DFT results

- Hf3Zr2C2N3(1 1 0) surface (space group I4mm), slab thickness = 4.6 Å: DFT (PBEsol) surface energy 1.88 J/m²